## OH-terminated amorphous SiO₂ (4.1 OH nm⁻²), reaction O-H* + Hf(NO3)4 → O-Hf(NO3)3* + HNO3 at a full inhibitor layer of (dimethylamino)trimethylsilane (bound by SiMe3(NMe2) + H* → SiC3H9* + C2H7N; 2.8 per nm²), less one molecule per cell,, 1.45 nm² periodic slab model
r2SCAN+rVV10 results
remark: one patch of a glass that a learned potential made; the slab has a lower form
Bader partial charge on the reacting H atom in the transition-state structure: 0.65 e
Bader partial charge on the reacting Hf atom in the transition-state structure: 2.72 e